Computed values

Task: estimate the DFT (r2SCAN) result for WP4 in C2/c.
Answer: bulk modulus 152 GPa

Task: estimate the r2SCAN+rVV10 result for (NS2)(AsF6) in C2/m.
Answer: bulk modulus 20 GPa

Task: estimate the DFT (r2SCAN) result for Na3H5Se4O16 in P-1.
Answer: bulk modulus 25 GPa

Task: estimate the DFT (r2SCAN) result for Ni3Bi2Se2 in C2/m.
Answer: bulk modulus 65 GPa